rev-vdW-DF2//r²SCAN+rVV10 gives the reaction RuO4 → RuO4* (in which the surface's Si-N bond parts) at a full inhibitor layer of butyltrihydroxysilane (bound by Si(nBu)(OH)3 + NH2* → SiC4H11O3* + NH3; 3.4 per nm²), less one molecule per cell, on amorphous Si3N4 with 4.3 NH2 and 4.3 NH per nm² (1.16 nm² cell) (remark: not checked against measurements; a structure isn't fully relaxed; from a constrained structure, not a true saddle; its edge-sharing tetrahedra may be unusually reactive; one patch of a glass that a learned potential made; other bonds change too; the reference layer relaxed to a lower form; the slab has a lower form) a transition-state energy referenced to the reactants at infinite separation of 3.74 eV, an activation barrier from the adsorbed state of 4.49 eV and a ΔE‡ shift of the TS level by the inhibitor (inhibited − uninhibited, best site on each) of 3.42 eV.